First-principles data

## Pt(MeCp) adsorbed on Pt(111)
rev-vdW-DF2 results
nearest-neighbour distance from adsorbate Pt to surface Pt: 2.58 Å
r_max(Pt–C), adsorbate-internal bonds: 2.27 Å
maximum C–C bond distance in the adsorbate: 1.49 Å

## PtF4 adsorbed on Si-terminated PtSi(011) (axes b < a < c)
rev-vdW-DF2 results
nearest-neighbour distance from adsorbate Pt to surface Pt: 2.81 Å
shortest adsorbate-to-substrate F–Si bond distance: 1.70 Å
r_max(Pt–F), adsorbate-internal bonds: 2.20 Å